Computed values

A surface Mo atom (bonded to 2 O and 10 Mo, and to N of the adsorbate; 1.0 Å below the adsorbate-free surface's top heavy atom) beside intact adsorbed pyridine on Mo(110), with half a layer of O in threefold hollows (2×1) (coverage 0.89 per nm²) was studied in PBEsol ΔSCF on r²SCAN+rVV10 geometries (remark: its lab check passed, but had no case like this), where its Mo 3d5/2 binding energy (referenced to the Fermi level, calibrated to one measured line) equals 228.36 eV and its Mo 3d5/2 CLS relative to the substrate component equals 0.47 eV.